DFT results

[PET-OMAD-S (machine-learned potential)] Al2ZnCu3 (Imma): volume = 12.7 Å³ per atom